Q: What does PBEsol ΔSCF on r²SCAN+rVV10 geometries give for an N atom (in C4H12NSi; bonded to 2 C and Si) of the adsorbed product of the step O-H* + SiH2(NEt2)2 → O-SiH2(NEt2)* + HNEt2 on hydroxylated wurtzite ZnO(10-10) with 3.0 terminal OH, 3.0 bridging OH and 3.0 H2O per nm² (coverage 0.75 per nm²) (remark: not checked against measurements; the product may have lower forms)?
A: The N 1s core-level shift (CLS) vs. N bonded to 2 C and Si in gas-phase BDEAS is -0.88 eV.

Q: What does HSE06 ΔSCF on r²SCAN geometries give for substitutional Al on the Ga site paired with substitutional Si on the Ga site in GaN (charge +1, atom: N with 1 Si at 1.79 Å, 1 Al at 1.95 Å and 2 Ga at 2.02 Å, 1.8 Å from the defect) (remark: such values missed their lab check)?
A: The N 1s core-level shift relative to the perfect crystal is 0.86 eV.

Q: What does HSE06 ΔSCF give for an N atom (bonded to 3 Si at 1.66 to 1.80 Å; 2.6 Å from the defect's centre; 4.0 Å into the amorphous Si3N4 from the interface) at interstitial O (charge -2; 3.2 Å into the amorphous Si3N4 from the interface) in a stack of SiO2 film on Si3N4 (remark: atoms' shifts narrowly missed their lab check; one small model of the interface; not converged with the cell's size)?
A: The N 1s core-level shift (CLS) referenced to the same atom in the defect-free cell is -1.22 eV.

Q: What does HSE06 ΔSCF on r²SCAN+rVV10 geometries give for an N atom (in C8H24N4Ta; bonded to 2 C and Ta; N-C 1.45 to 1.46 Å, N-Ta 1.97 Å) of reacted Ta(NMe2)5 (split into C8H24N4Ta (on Ge) and C2H6N (on Ge)) on bare Ge(100), with buckled dimers (p(2×2)) (coverage 0.78 per nm²) (remark: not checked against measurements; other products may be lower)?
A: The N 1s core-level shift referenced to N with 2 C neighbours and one Ta neighbour in Ta(NMe2)5 vapour, averaged over 5 such atoms is 0.69 eV.

Q: What does r²SCAN ΔSCF on r²SCAN+rVV10 geometries give for an N atom (in C9H17N2Zr; bonded to 2 C and Zr; accepting an H bond from O; one of 2 alike) of the adsorbed product of the step O-H* + ZrCp(NMe2)3 → O-Zr(C5H5)(NMe2)2* + HNMe2 on α-cristobalite SiO2(101) with 4.9 single silanols per nm² (coverage 0.61 per nm²) (remark: not checked against measurements; the product may have lower forms)?
A: The ΔBE N 1s vs. isolated ZrCp(NMe2)3 molecule (N bonded to 2 C and Zr, 3-atom average) is 0.68 eV, the initial-state part of the N 1s shift (relative to N bonded to 2 C and Zr in gaseous ZrCp(NMe2)3, a mean over 3 such atoms) is 1.13 eV and the final-state (screening) part of the N 1s shift (relative to N bonded to 2 C and Zr in gaseous ZrCp(NMe2)3, a mean over 3 such atoms) is -0.45 eV.

Task: estimate the PBEsol ΔSCF on r²SCAN+rVV10 geometries result for an N atom (bonded to 2 C and Ta) of intact adsorbed Ta(NtBu)(NEt2)3 on clean α-Al2O3(0001) slab (coverage 0.73 per nm²) (remark: not checked against measurements; partly dissociated, with a bond stretched by over 18%).
Answer: N 1s chemical shift referenced to N bonded to 2 C and Ta in gaseous tert-butylimidotris(diethylamido)tantalum 0.44 eV

Q: What does HSE06 ΔSCF on r²SCAN+rVV10 geometries give for an N atom (in C4H12N2Ti; bonded to 2 C and Ti; accepting an H bond from O; one of 2 alike) of the adsorbed product of the step O-H* + O-Ti(NMe2)3* → (O)2Ti(NMe2)2* + HNMe2 (earlier: Ti(NMe2)4 binds at O-H and loses NMe2 as HNMe2) on hydroxylated hexagonal La2O3(0001) (10.0 OH/nm²) (coverage 0.83 per nm²) (remark: not checked against measurements; one of several forms of this termination; the surface is metastable, as it has a lower form; the product may have lower forms; a little less sure, as it converged slowly)?
A: The shift in nitrogen 1s binding energy from that of nitrogen bonded to 2 C and Ti in gaseous tetrakis(dimethylamino)titanium is -1.25 eV.

Task: estimate the PBEsol ΔSCF on r²SCAN+rVV10 geometries result for an N atom (bonded to 3 C, and to Zr of the surface) of intact adsorbed NMe3 on clean m-ZrO2(-111) (coverage 0.75 per nm²) (remark: not checked against measurements).
Answer: core-level N 1s binding-energy shift (relative to N bonded to 3 C in gaseous NMe3) 0.55 eV